amorphous In-Ga-Zn oxide (In:Ga:Zn = 3:1:1), In atom (neighbours O at 2.10, 2.11, 2.28 and 2.29 Å; nearest metal Ga at 3.21 Å; 2.12 Å from the defect) with the most spin in its sphere at an O vacancy (charge +1; the missing O was bonded to 4 In; nearest metals In at 2.1 Å, In at 2.2 Å, In at 2.6 Å, In at 2.6 Å and In at 3.7 Å) by LAK on r2SCAN geometries (remark: not checked against measurements; a learned potential made the glass; it may ionize in a larger cell; the isotropic part lacks core polarization; this form is never the stable one in HSE06) -> isotropic hyperfine interaction with the indium-115 nucleus 2297 MHz, smallest-magnitude principal value of the ¹¹⁵In hyperfine tensor 2239 MHz, principal ¹¹⁵In hyperfine coupling constant of intermediate magnitude 2245 MHz, A_max(¹¹⁵In) (hyperfine principal value of largest magnitude) 2407 MHz
amorphous InGaZnO4, In atom (neighbours O at 2.09, 2.10, 2.11, 2.18 and 2.30 Å; nearest metal Ga at 2.99 Å; 5.13 Å from the defect) at an O vacancy (charge +1; the missing O was bonded to 1 In, 2 Ga and 1 Zn; nearest metals Ga at 2.0 Å, In at 2.4 Å, Ga at 2.5 Å, Ga at 2.8 Å and Zn at 2.9 Å) by HSE06 on r2SCAN geometries (remark: not checked against measurements; a learned potential made the glass; it may ionize in a larger cell; this method's Ga and In couplings were 30 to 70% too small in two measured radicals; the isotropic part lacks core polarization; this form is never the stable one in HSE06) -> isotropic hyperfine interaction with the indium-115 nucleus 168 MHz, smallest-magnitude principal value of the ¹¹⁵In hyperfine tensor 163 MHz, principal ¹¹⁵In hyperfine coupling constant of intermediate magnitude 163 MHz, A_max(¹¹⁵In) (hyperfine principal value of largest magnitude) 179 MHz
a-InGaZnO (In:Ga:Zn = 1:4:1), In atom (neighbours O at 2.14, 2.15, 2.17, 2.19, 2.22 and 2.39 Å; nearest metal Ga at 3.04 Å; 4.05 Å from the defect) at an O vacancy holding two H (charge +1; as H2; the missing O was bonded to 1 In and 2 Ga; nearest metals Ga at 2.1 Å, In at 2.5 Å, Ga at 2.6 Å, Ga at 2.9 Å and Ga at 3.4 Å) by LAK on r2SCAN geometries (remark: not checked against measurements; a learned potential made the glass; the isotropic part lacks core polarization; this form is never the stable one in HSE06) -> isotropic hyperfine interaction with the indium-115 nucleus 42.5 MHz, smallest-magnitude principal value of the ¹¹⁵In hyperfine tensor 42.0 MHz, principal ¹¹⁵In hyperfine coupling constant of intermediate magnitude 42.7 MHz, A_max(¹¹⁵In) (hyperfine principal value of largest magnitude) 42.9 MHz
a-InGaZnO (In:Ga:Zn = 2:2:1), In atom (neighbours O at 2.10, 2.14, 2.15, 2.20, 2.20 and 2.62 Å; nearest metal Zn at 3.20 Å; 4.19 Å from the defect) at interstitial H (charge 0; as H on metal; nearest metals In at 2.3 Å, Ga at 2.3 Å, In at 2.4 Å, Ga at 2.4 Å and Ga at 2.9 Å) by r²SCAN (remark: a learned potential made the glass; this method's Ga and In couplings were 30 to 70% too small in two measured radicals; the isotropic part lacks core polarization; this form is never the stable one in HSE06) -> isotropic hyperfine interaction with the indium-115 nucleus 72.6 MHz, smallest-magnitude principal value of the ¹¹⁵In hyperfine tensor 66.2 MHz, principal ¹¹⁵In hyperfine coupling constant of intermediate magnitude 67.1 MHz, A_max(¹¹⁵In) (hyperfine principal value of largest magnitude) 84.4 MHz